Calculated properties

Calculations on W2S3Te [P3m1] (-3.6% uniaxial strain along [1-100]) with PBE+D3(BJ) yield a calculated lowest direct band-gap energy E_dir of 1.204 eV.